PET-OMat-S (machine-learned potential) gives AlGa2InP4 (P-42m, #111) a cell volume per atom of 22 A^3/atom.
HSE06 gives Mg3Hg3S5Te (P3m1, #156) a cell volume per atom of 26 A^3/atom.